Computed values

surface reaction Ir(CH2CHCH2)2(CH2CCH2)_ads → Ir(CH2CHCH2)2_ads + CH2CCH2_ads over Ir(211)
functional: optB88-vdW//rev-vdW-DF2
remark: the same calculation in rev-vdW-DF2 missed its lab check
barrier height from the adsorbed reactant to the transition state: 0.09 eV

SiFN(CH3)2(a) → SiN(CH3)2(a) + F(a) on the Si-terminated (111) face of NiSi2
functional: rev-vdW-DF2
remark: this method missed its lab check
barrier height from the adsorbed reactant to the transition state: 1.00 eV

reaction Ru(dmbd)* → Ru(CH3C(CH)C(CH2)CH3)* + H* on Ru(0001), dmbd: 2,3-dimethylbutadiene
functional: r²SCAN+rVV10//rev-vdW-DF2
remark: the same calculation in rev-vdW-DF2 missed its lab check
barrier height from the adsorbed reactant to the transition state: 0.29 eV

ZnCl* + * → Zn* + Cl* on Rh(111), with * a surface site
functional: r²SCAN+rVV10//rev-vdW-DF2
remark: the same calculation in rev-vdW-DF2 missed its lab check; the slab's lower magnetic state isn't used
barrier height from the adsorbed reactant to the transition state: 0.19 eV

the reaction CH2OH* → HCHO* + H* on Si-terminated tetragonal MoSi2(112)
functional: optB88-vdW//rev-vdW-DF2
remark: the same calculation in rev-vdW-DF2 missed its lab check
barrier height from the adsorbed reactant to the transition state: 1.02 eV

the reaction Ti(N(CH3)2)* → Ti* + N(CH3)2* on Si/Ti-terminated C54-TiSi2(131) (axes a < b < c)
functional: r²SCAN+rVV10//rev-vdW-DF2
remark: the same calculation in rev-vdW-DF2 missed its lab check
barrier height from the adsorbed reactant to the transition state: 1.28 eV

the reaction SiH2I2* → SiHI2* + H* on Si-terminated CoSi2(111) precovered with 4.0 (Cp) per nm², 1.49 nm² cell
functional: RPBE//rev-vdW-DF2
remark: the reactant is unbound in this method, so this means little
barrier height from the adsorbed reactant to the transition state: 1.73 eV

reaction Cu(cod)* → Cu* + cod* on Cu(111), cod: 1,5-cyclooctadiene
functional: optB88-vdW//rev-vdW-DF2
remark: the same calculation in rev-vdW-DF2 missed its lab check
barrier height from the adsorbed reactant to the transition state: 0.80 eV

reaction Al(N(CH3)2)3Cl* → Al(N(CH3)2)2Cl* + N(CH3)2* on Al-terminated γ-TiAl(110)
functional: optB88-vdW//rev-vdW-DF2
remark: the same calculation in rev-vdW-DF2 missed its lab check
barrier height from the adsorbed reactant to the transition state: 0.63 eV

the reaction Mo(N(CH3)2)4* → Mo(CH3NCH2)(N(CH3)2)3* + H* on Mo(110) precovered with 11.4 O per nm², 1.75 nm² cell
functional: rev-vdW-DF2
remark: this method missed its lab check on clean surfaces' barriers; includes a transfer of charge that depends on the cell, and is probably overstated; an adsorbed state may be short-lived; it may split as it lands; the layer has a lower arrangement that the search missed
barrier height from the adsorbed reactant to the transition state: 0.66 eV

Ni(C2H5)Cl* → NiCl* + C2H5* on Al/Ni-terminated NiAl(110)
functional: optB88-vdW//rev-vdW-DF2
remark: the same calculation in rev-vdW-DF2 missed its lab check
barrier height from the adsorbed reactant to the transition state: 0.59 eV

the reaction WO(N(CH3)2)* → W(N(CH3)2)* + O* on W(110)
functional: RPBE//rev-vdW-DF2
barrier height from the adsorbed reactant to the transition state: 1.32 eV

W(CH3)5* → W(CH3)4* + CH3* on Si-terminated tetragonal WSi2(112)
functional: RPBE//rev-vdW-DF2
remark: further bonds break past the saddle; the top lies below the separated reactants or products
barrier height from the adsorbed reactant to the transition state: -0.07 eV

surface reaction CH2C_ads → CHC_ads + H_ads on single-crystal Ni(111)
functional: optB88-vdW//rev-vdW-DF2
remark: the same calculation in rev-vdW-DF2 missed its lab check
barrier height from the adsorbed reactant to the transition state: 0.96 eV

AlHBr(a) → AlH(a) + Br(a) on the Al-terminated (110) face of Al3Ti
functional: rev-vdW-DF2
remark: this method missed its lab check; the top lies below the separated reactants or products
barrier height from the adsorbed reactant to the transition state: 0.21 eV

hydrogen transfer from adsorbed C2H2 to the Si-terminated TiSi(210) surface (b < c < a setting) to form adsorbed CHC
functional: RPBE//rev-vdW-DF2
barrier height from the adsorbed reactant to the transition state: 1.40 eV
E_TS relative to the gas-phase reactant: -0.39 eV